Computed values

When BaAu2SnSe3S [P1] is calculated with r2SCAN and r2SCAN+rVV10 (remark: signs depend on the cell's orientation), the optical-phonon contribution to the Pockels tensor element r11 is -3.09 pm/V, the optical-phonon contribution to the Pockels tensor element r13 is -1.81 pm/V, the optical-phonon contribution to the Pockels tensor element r22 is -1.10 pm/V, the optical-phonon contribution to the Pockels tensor element r43 is 1.30 pm/V, the optical-phonon contribution to the Pockels tensor element r32 is 0.95 pm/V and the optical-phonon contribution to the Pockels tensor element r31 is 1.06 pm/V. When NbAg3Te2S2 [Cmm2] is calculated with r2SCAN and r2SCAN+rVV10 (remark: signs depend on the cell's orientation), the optical-phonon contribution to the Pockels tensor element r51 is 0.03 pm/V, the optical-phonon contribution to the Pockels tensor element r33 is -0.58 pm/V, the optical-phonon contribution to the Pockels tensor element r13 is 1.08 pm/V, the optical-phonon contribution to the Pockels tensor element r42 is -0.26 pm/V and the optical-phonon contribution to the Pockels tensor element r23 is -0.04 pm/V. When BiTeCl [P63mc] is calculated with r2SCAN and r2SCAN+rVV10 (remark: signs depend on the cell's orientation), the optical-phonon contribution to the Pockels tensor element r51 is -5.78 pm/V, the optical-phonon contribution to the Pockels tensor element r33 is 6.76 pm/V and the optical-phonon contribution to the Pockels tensor element r13 is 0.45 pm/V. When hexagonal BaBr2 [P-62m] is calculated with r2SCAN and r2SCAN+rVV10 (remark: signs depend on the cell's orientation), the optical-phonon contribution to the Pockels tensor element r11 is 0.16 pm/V.